* CO2 adsorbed on Ru(10-15) precovered with 14.8 O per nm², 1.35 nm² cell: rev-vdW-DF2 (remark: the search may have missed a lower arrangement of the layer) r_max(O–C), adsorbate-internal bonds 1.18 Å